Computed values

crystal  symmetry  method  calculated minimum direct energy gap [eV]
Li4MgSb2  No. 166  HSE  1.39